DFT results

crystal & system & theory & remark & adlayer thickness from the outermost atom of the uncoated surface to that of the adsorbates, disregarding hydrogen [angstrom] \\
\hline
Mo(110) (clean surface) & ordered monolayer of the thiol C4H10S (R-SH → RS* + ½ H2, R = butyl), surface density 4.77 molecules per nm², 1 in each cell & rev-vdW-DF2 & this kind of calculation missed its lab check & 6.4 \\